DFT results

## nitrogen-doped t-ZrO<sub>2</sub> (P42/nmc), anion-site dopant fraction 6.25%, compensating oxygen-vacancy fraction 3.12% of O sites, variable-cell relaxation to zero stress, Zr<sub>32</sub>O<sub>58</sub>N<sub>4</sub> supercell
r2SCAN+rVV10 results
mean Bader charge of Zr: 2.67 e
mean Bader charge of O: -1.35 e
mean Bader charge of N: -1.76 e

## tetragonal (P42/nmc) ZrO2, clamped to the polar phase's (111) plane at -3% biaxial strain, in its own lowest orientation
r2SCAN+rVV10 results
remark: the tetragonal cell is distorted, and is tetragonal only on average
mean Bader charge of Zr: 2.68 e
mean Bader charge of O: -1.34 e

## N-substituted o-ZrO<sub>2</sub> (Pca2₁, polar) with N on 3.12% of anion sites and compensating vacancies on 1.56% of O sites, (111) thin film biaxially strained by -2%, Zr<sub>32</sub>O<sub>61</sub>N<sub>2</sub> simulation cell
r2SCAN+rVV10 results
mean Bader charge of Zr: 2.67 e
mean Bader charge of O: -1.35 e
mean Bader charge of N: -1.69 e